formula  symmetry  system  functional  remark  result
zinc-blende InAs  F-43m  Er on In's site, neutral, 1e20 defects/cm³  r2SCAN + T-matrix and Boltzmann transport  this method missed its lab check; the host's gap nearly or wholly closes in this functional  reduction of the lattice thermal conductivity at 300 K 43 %; added thermal resistivity at 300 K 32 m K/kW
non-polar orthorhombic (Pbcn) HfO2 with Al on 12.5% of the cation sites and compensating vacancies on 3.12% of the O sites, with the dopants filling adjacent cation planes in turn, normal to the polar phase's a axis  -  no applied stress or strain, modeled with a Hf$_{28}$Al$_{4}$O$_{62}$ cell  r2SCAN+rVV10  -  effective coordination number of Al 4.7; mean bond length of Al 1.866 Å; effective coordination number of Hf 5.8; mean bond length of Hf 2.077 Å; effective coordination number of O 2.8; mean bond length of O 2.046 Å
cleavage of the CoCl(NH$_{2}$)–Cl bond in gas-phase CoCl$_{2}$(NH$_{2}$)  -  -  B2GP-PLYP-D3(BJ)//ωB97X-D3(BJ)  not checked against measurements; an electronic state is unsure  bond dissociation energy at 0 K 1.85 eV
bare RuAl (110) substrate  -  Al atom (in C4H10AlO; bonded to O and C, and to 2 Ru of the surface) of reacted AlMe2(OiPr) (split into C4H10AlO (on Al and Ru) and CH3 (on Ru)), areal coverage of 1.00 per square nanometer  PBEsol ΔSCF on r2SCAN+rVV10 geometries  its lab check passed, but had no case like this; its calibration, in a metal, may not carry over; other products may be lower  core-level Al 2p3/2 binding energy (from the Fermi level, calibrated to one measured line) 72.43 eV
Mo  Im-3m, no. 229  Ga substituting for Mo at the unstable stacking fault for 1/2[11-1] slip on (112)  RPBE on r2SCAN geometries  not checked against measurements  segregation energy (on the site nearest the fault plane, negative if bound) -0.614 eV
gas-phase dissociative ionization e⁻ + AlBr3(OMe2) → AlBr2(OMe2) + Br⁺ + 2 e⁻  -  -  r2SCAN-D4//ωB97X-D3(BJ)  not checked against measurements  thermochemical threshold energy at 0 K 16.27 eV
InGaZnO$_{4}$ (amorphous)  -  O atom (neighbours Ga at 1.94 Å (which has 5 O), In at 2.28 Å (6 O), In at 2.33 Å (5 O), Zn at 2.34 Å (5 O), In at 2.43 Å (6 O)), pristine, quenched model 6, 1 eV broadening, energies calibrated against the measured ZnO peak  LAK with a full core hole on r2SCAN geometries  not checked against measurements; a learned potential made the glass  peak cross-section of the O K-edge absorption (1st of 3 peaks) 0.94 Mb; peak cross-section of the O K-edge absorption (2nd of 3 peaks) 0.94 Mb; peak cross-section of the O K-edge absorption (3rd of 3 peaks) 0.91 Mb
ZnO (wurtzite), Ti content 2.08% of cation sites, compensating cation vacancies 2.08% of cation sites  -  fully relaxed, single Zn$_{46}$TiO$_{48}$ SQS, single domain  r2SCAN+rVV10  not checked against measurements  piezoelectric constant e33 1.30 C/m²; piezoelectric constant e31 -0.67 C/m²; piezoelectric constant e15 -0.51 C/m²; piezoelectric constant e31,f of a clamped film -1.36 C/m²